DFT results

ZnF2(110), top Zn atom (originally bonded to 5 F) carrying 2 N2H4, 1.65 nm² cell by r2SCAN+rVV10 (remark: a state may be metastable) => Bader charge of the Zn atom 1.45 e, total Bader charge of the ligands 0.33 e, outward displacement of the Zn atom 0.67 Å, length of the Zn atom's shortest bond to the surface 2.00 Å, number of the Zn atom's remaining bonds to the surface 4